DFT results

Task: estimate the DFT (PBEsol) result for SrGa2 (strontium digallide) (space group P6/mmm).
Answer: formation energy -0.52 eV per atom

Q: What does PET-OMAD-S (machine-learned potential) give for Ru2RhAl3 (space group P-3m1)?
A: The formation energy is -0.82 eV per atom.